First-principles data

TaNb2CrN2 (space group P4/nmm, #129), Cr-site Ni (Ni_Cr), 1 out of 8
functional: DFT (PBEsol)
mean density of states in a window of roughly ±0.4 eV centred on E_F: 0.599 states/eV per atom

ZrTi2MoN2 (space group P2/m, #10), N-site B (B_N) (next to 4 Ti and 2 Zr), 1 out of 8
functional: DFT-LDA
mean density of states in a window of roughly ±0.4 eV centred on E_F: 0.646 states/eV per atom

Mg6Ir (space group Cmcm, #63), Mg-site In (In_Mg) (next to 1 Ir and 8 Mg), 1 out of 36
functional: optB88-vdW
mean density of states in a window of roughly ±0.4 eV centred on E_F: 0.445 states/eV per atom

Zr2Ga (space group I4/mcm, #140)
functional: DFT (PBEsol)
mean density of states in a window of roughly ±0.4 eV centred on E_F: 1.062 states/eV per atom
G_Hill: 56.19 GPa
aggregate Young's modulus Y (VRH): 144.9 GPa
elastic tensor component C11: 163.6 GPa
elastic tensor component C12: 89.45 GPa
elastic tensor component C13: 89.19 GPa

LaRuGeSi2 (space group I4mm, #107), La-site Sr (Sr_La), 1 out of 9
functional: DFT (PBEsol)
mean density of states in a window of roughly ±0.4 eV centred on E_F: 0.379 states/eV per atom

Mo3SnS4Se4 (space group P3m1, #156)
functional: GFN1-xTB (tight binding)
mean density of states in a window of roughly ±0.4 eV centred on E_F: 0.185 states/eV per atom

W2MoReS8 (space group Imm2, #44), neutral Mo interstitial (Mo_i), 24-atom supercell
functional: BEEF-vdW
remark: doubtful: the cells may differ in a second way, such as a distortion that only some of them made, so their differences needn't come from the stated change
mean density of states in a window of roughly ±0.4 eV centred on E_F: 0.325 states/eV per atom

Ba2Mg17 (space group R-3m), Sr substituting for Ba, 1 in 4
functional: r2SCAN-L
mean density of states in a window of roughly ±0.4 eV centred on E_F: 0.511 states/eV per atom

HfPdGa (space group P-62c, #190)
functional: MGGAC
mean density of states in a window of roughly ±0.4 eV centred on E_F: 0.395 states/eV per atom

Zr5ZnSn3 (space group P63/mcm), Ag substituting for Zn, 1 in 4
functional: r2SCAN+SOC
mean density of states in a window of roughly ±0.4 eV centred on E_F: 0.691 states/eV per atom

Hf2MoRu (space group P4/mmm), neutral Ru-on-Hf antisite, 32-atom cell
functional: r2SCAN meta-GGA
mean density of states in a window of roughly ±0.4 eV centred on E_F: 0.793 states/eV per atom

C15 NbCo2 (space group Fd-3m), Sn substituting for Co, 1 in 16
functional: r2SCAN+rVV10
mean density of states in a window of roughly ±0.4 eV centred on E_F: 1.351 states/eV per atom

LaIr2Ga2 (space group P4/nmm, #129), neutral Ir on the La site (Ir_La), 30-atom supercell
functional: r2SCAN meta-GGA
mean density of states in a window of roughly ±0.4 eV centred on E_F: 0.494 states/eV per atom

CuO (copper monoxide) (space group P42/mmc, #131), O-site F (F_O), dopant: F, 25%
functional: DFT-LDA
mean density of states in a window of roughly ±0.4 eV centred on E_F: 0.668 states/eV per atom

LaNi8P2 (space group C2/m, #12), neutral Ni vacancy (V_Ni) (next to 9 Ni and 1 P), 33-atom supercell
functional: r2SCAN meta-GGA
mean density of states in a window of roughly ±0.4 eV centred on E_F: 0.720 states/eV per atom

ordered TiTa0.75Nb0.25C2 (space group C2/m, #12)
functional: r2SCAN meta-GGA
mean density of states in a window of roughly ±0.4 eV centred on E_F: 0.290 states/eV per atom